crystal, symmetry, method, lowest optical-branch frequency at the BZ center (negative for an imaginary mode) [cm^-1]
Sr3In2Ge4, C2/m, PET-OMAD-S (machine-learned potential), 56.22
CaIn2O4, Fd-3m, DFT (PBEsol), 90.36